crystal & system & method & remark & transition level above valence band of Si (0/-1) [eV] \\
\hline
Si dangling bond (backed by two Si and one O) with added O near the interface of HfO2/SiO2 on Si(001) & interface 4 (lower Si(001) face in contact with SiO2), 0.5 Å into the Si & TASK & one site in one model; one charge is only metastable; a lower structure may be missing; the passivant also bonds to other atoms; includes a wider rearrangement of the stack; the same calculation in HSE06 missed its lab check & -0.27 \\
interstitial hydrogen near the SiO2/Si(111) heterointerface & distance to interface 1 = 3.4 Å, in a-SiO2, CN(O) = 1 at q = +1, CN(Si) = 1 at q = -1 & r2SCAN & one site in one model; a metastable level in HSE06; includes a wider rearrangement of the stack; its rebonding leaves an atom further out short of a bond; the H stays a proton, with its electrons on the stack's own atoms; the same calculation in HSE06 missed its lab check & 0.21 \\